DFT results

HSE06 on r²SCAN geometries gives an O atom (neighbours Ga at 1.81 Å (which has 4 O), In at 2.01 Å (4 O), Zn at 2.02 Å (4 O); 1.88 Å from the defect) at an O vacancy (charge +2; the missing O was bonded to 2 In, 1 Ga and 1 Zn; nearest metals Ga at 2.1 Å, Zn at 2.4 Å, In at 2.4 Å, In at 2.6 Å and Ga at 3.2 Å) in amorphous In-Ga-Zn oxide (In:Ga:Zn = 2:1:2) (remark: such values missed their lab check; a learned potential made the glass) a quadrupole coupling C_Q of ¹⁷O of 5.45 MHz and a field-gradient asymmetry η of 0.34.